Q: What does DFT (PBE) give for SnHfSr$_{2}$O$_{6}$ (I4/m)?
A: The density is 6.822 g/cm³, the mean distance to the nearest neighbour is 2.190 Å, the lattice constant a is 5.771 Å, the lattice constant c is 8.311 Å and the mean distance from the Hf site to its 6 nearest neighbours is 2.084 Å.

Task: estimate the DFT (PBEsol) result for SiO$_{2}$ (I4$_{1}$/amd).
Answer: density 3.844 g/cm³, mean distance to the nearest neighbour 1.766 Å, lattice constant a 3.501 Å, lattice constant c 8.471 Å and mean distance from the Si site to its 6 nearest neighbours 1.779 Å
Measurements on SiO2 (hexagonal) find a density of 2650 kg/m³, or 2.65 g/cm³ (298 K).

Q: What does DFT (PBE) give for V$_{2}$S$_{5}$ (Cmmm)?
A: The density is 2.830 g/cm³, the mean distance to the nearest neighbour is 2.270 Å, the lattice constant a is 4.618 Å, the lattice constant b is 14.76 Å, the lattice constant c is 4.513 Å and the mean distance from the S site to its 2 nearest neighbours is 2.293 Å.
In the lab, V2S5 (phase not stated) shows a density of 3 g/cm³ (288 to 298 K).

Task: estimate the DFT (PBE) result for In2Al2PSbAs2 (C2).
Answer: density 4.498 g/cm³, mean distance to the nearest neighbour 2.505 Å, lattice constant a 13.31 Å, lattice constant b 6.020 Å, lattice constant c 6.023 Å and β of the conventional cell 116.2 °

Task: estimate the PBE+D3(BJ) result for Al$_{2}$AsNO$_{8}$ (P222).
Answer: density 2.602 g/cm³, mean distance to the nearest neighbour 1.614 Å, lattice constant a 4.536 Å, lattice constant b 5.057 Å, lattice constant c 7.538 Å and mean distance from the N site to its 4 nearest neighbours 1.406 Å

Task: estimate the DFT (PBEsol) result for AlGa$_{2}$N$_{3}$ (P3m1) (P3m1 order with 17% unlike pairs).
Answer: density 5.215 g/cm³, mean distance to the nearest neighbour 1.920 Å, lattice constant a 3.158 Å and lattice constant c 15.37 Å

Task: estimate the DFT (PBEsol) result for NbScO$_{4}$ (P$\bar{4}$m2).
Answer: density 5.391 g/cm³, mean distance to the nearest neighbour 2.001 Å, lattice constant a 3.474 Å, lattice constant c 5.152 Å and mean distance from the Sc site to its 4 nearest neighbours 2.039 Å

Q: What does DFT (PBEsol) give for WMoO5 (Amm2)?
A: The density is 6.519 g/cm³, the mean distance to the nearest neighbour is 1.897 Å, the lattice constant a is 3.786 Å, the lattice constant b is 3.728 Å and the mean distance from the W site to its 5 nearest neighbours is 1.906 Å.

Task: estimate the rVV10 result for CdHgS2 (P-6m2).
Answer: density 5.409 g/cm³, mean distance to the nearest neighbour 2.509 Å, lattice constant a 4.269 Å, lattice constant c 14.67 Å and mean distance from the Hg site to its 3 nearest neighbours 2.520 Å

Q: What does DFT (PBE) give for ZrVC$_{2}$ (P4/mmm)?
A: The density is 6.192 g/cm³, the mean distance to the nearest neighbour is 2.210 Å, the lattice constant a is 3.175 Å, the lattice constant c is 4.420 Å and the mean distance from the V site to its 6 nearest neighbours is 2.234 Å.

Task: estimate the r2SCAN meta-GGA result for NbMnO$_{4}$ (P2/c) (remark: not the ground state).
Answer: density 5.384 g/cm³, mean distance to the nearest neighbour 1.919 Å, lattice constant a 4.654 Å, lattice constant b 5.671 Å, lattice constant c 4.952 Å and β of the conventional cell 91.23 °
Measurements on NbMnO4 (rutile, P42/mnm) find a density of 5.02 g/cm³ (293 K, pycnometry).

Task: estimate the DFT (PBE) result for CuNaBr$_{2}$ (P4/mmm).
Answer: density 4.447 g/cm³, mean distance to the nearest neighbour 2.837 Å, lattice constant a 4.027 Å, lattice constant c 5.674 Å and mean distance from the Br site to its 6 nearest neighbours 2.844 Å

Q: What does DFT (PBE) give for Sc2InGaN4 (Cmmm)?
A: The density is 5.931 g/cm³, the mean distance to the nearest neighbour is 2.210 Å, the lattice constant a is 6.373 Å, the lattice constant b is 9.173 Å, the lattice constant c is 3.165 Å and the mean distance from the Ga site to its 6 nearest neighbours is 2.196 Å.

Task: estimate the r2SCAN meta-GGA result for NbZr$_{4}$O$_{10}$ (Immm).
Answer: density 6.307 g/cm³, mean distance to the nearest neighbour 2.184 Å, lattice constant a 3.584 Å, lattice constant b 5.058 Å, lattice constant c 17.94 Å and mean distance from the Nb site to its 8 nearest neighbours 2.170 Å

Task: estimate the r2SCAN meta-GGA result for MgSnCdO$_{3}$ (Pmm2).
Answer: density 4.857 g/cm³, mean distance to the nearest neighbour 2.016 Å, lattice constant a 3.565 Å, lattice constant b 11.79 Å, lattice constant c 4.937 Å and mean distance from the Mg site to its 4 nearest neighbours 1.953 Å

Q: What does DFT (PBEsol) give for CuCo$_{6}$W$_{3}$Nb$_{3}$ (Cm)?
A: The density is 12.35 g/cm³, the mean distance to the nearest neighbour is 2.472 Å, the lattice constant a is 8.214 Å, the lattice constant b is 4.776 Å, the lattice constant c is 8.970 Å and the β of the conventional cell is 107.6 °.